GaAlO3, (0001) film, about 9 Å thick, with Bi for the outermost Ga
functional: DFT-PBE
average nearest-neighbour interatomic distance: 1.915 angstrom
vertical height h between the lowest and highest atoms: 8.694 angstrom
substituent–host nearest-neighbor distance in the film: 2.084 angstrom

hexagonal ReB<sub>2</sub>(10-10) slab, 5.0 Å film
functional: DFT-PBEsol
average nearest-neighbour interatomic distance: 1.864 angstrom
extent of the slab's atomic coordinates along the surface normal: 3.053 angstrom
shortest interatomic distance d<sub>min</sub>: 1.704 angstrom

GaSbP<sub>6</sub>(11-20) slab [R3m, rhombohedral], 7.3 Å film
functional: DFT-PBEsol
average nearest-neighbour interatomic distance: 2.282 angstrom
extent of the slab's atomic coordinates along the surface normal: 6.630 angstrom
shortest interatomic distance d<sub>min</sub>: 2.192 angstrom

TiCoSi(100) slab [Pnma, orthorhombic], 12.2 Å film
functional: DFT-PBE
average nearest-neighbour interatomic distance: 2.352 angstrom
extent of the slab's atomic coordinates along the surface normal: 12.04 angstrom
shortest interatomic distance d<sub>min</sub>: 2.189 angstrom

Re(0001) slab [P6<sub>3</sub>/mmc, hexagonal], 4.5 Å film
functional: DFT-PBE
average nearest-neighbour interatomic distance: 2.595 angstrom
extent of the slab's atomic coordinates along the surface normal: 2.042 angstrom
shortest interatomic distance d<sub>min</sub>: 2.595 angstrom

SrMgCuSb<sub>2</sub>(11-20) slab [P3m1, trigonal], 6.7 Å film
functional: DFT-PBEsol
average nearest-neighbour interatomic distance: 2.735 angstrom
extent of the slab's atomic coordinates along the surface normal: 5.152 angstrom
shortest interatomic distance d<sub>min</sub>: 2.570 angstrom

Zn<sub>2</sub>Al<sub>5</sub>(100) slab [C2/m, monoclinic], 4.7 Å film
functional: DFT-PBE
average nearest-neighbour interatomic distance: 2.706 angstrom
extent of the slab's atomic coordinates along the surface normal: 3.527 angstrom
shortest interatomic distance d<sub>min</sub>: 2.666 angstrom

PaBr<sub>4</sub>(101) slab [I4<sub>1</sub>/amd, tetragonal], 5.9 Å film
functional: DFT-PBEsol
average nearest-neighbour interatomic distance: 2.780 angstrom
extent of the slab's atomic coordinates along the surface normal: 5.117 angstrom
shortest interatomic distance d<sub>min</sub>: 2.654 angstrom

Mg4ZnO5 [C2/m], (100) surface, 4.3 Å film
functional: DFT-r2SCAN
average nearest-neighbour interatomic distance: 1.856 angstrom
extent of the slab's atomic coordinates along the surface normal: 3.316 angstrom
shortest interatomic distance d<sub>min</sub>: 1.803 angstrom

TiNbSi<sub>4</sub>(110) slab [F222, orthorhombic], 6.2 Å film
functional: DFT-PBEsol
average nearest-neighbour interatomic distance: 2.447 angstrom
extent of the slab's atomic coordinates along the surface normal: 5.568 angstrom
shortest interatomic distance d<sub>min</sub>: 2.380 angstrom

Ru<sub>2</sub>Al<sub>3</sub>(001) slab [I4/mmm, tetragonal], 21.4 Å film
functional: DFT-PBEsol
average nearest-neighbour interatomic distance: 2.523 angstrom
extent of the slab's atomic coordinates along the surface normal: 19.62 angstrom
shortest interatomic distance d<sub>min</sub>: 2.467 angstrom

Ca<sub>2</sub>N(11-20) slab [R-3m, rhombohedral], 5.4 Å film
functional: DFT-PBE
average nearest-neighbour interatomic distance: 2.250 angstrom
extent of the slab's atomic coordinates along the surface normal: 3.524 angstrom
shortest interatomic distance d<sub>min</sub>: 2.194 angstrom

Cd<sub>5</sub>SeTe<sub>4</sub>(010) slab [R3m, rhombohedral], 4.5 Å film
functional: DFT-PBEsol
average nearest-neighbour interatomic distance: 2.683 angstrom
extent of the slab's atomic coordinates along the surface normal: 2.888 angstrom
shortest interatomic distance d<sub>min</sub>: 2.561 angstrom

MgHg<sub>2</sub>(110) slab [I4/mmm, tetragonal], 8.3 Å film
functional: DFT-PBE
average nearest-neighbour interatomic distance: 2.980 angstrom
extent of the slab's atomic coordinates along the surface normal: 5.970 angstrom
shortest interatomic distance d<sub>min</sub>: 2.962 angstrom

Nb<sub>5</sub>Te<sub>4</sub>(001) slab [I4/m, tetragonal], 5.4 Å film
functional: DFT-PBEsol
average nearest-neighbour interatomic distance: 2.711 angstrom
extent of the slab's atomic coordinates along the surface normal: 4.066 angstrom
shortest interatomic distance d<sub>min</sub>: 2.500 angstrom

Hf<sub>2</sub>PtNiGe<sub>2</sub>(11-20) slab [R3m, rhombohedral], 6.3 Å film
functional: DFT-PBEsol
average nearest-neighbour interatomic distance: 2.472 angstrom
extent of the slab's atomic coordinates along the surface normal: 4.303 angstrom
shortest interatomic distance d<sub>min</sub>: 2.406 angstrom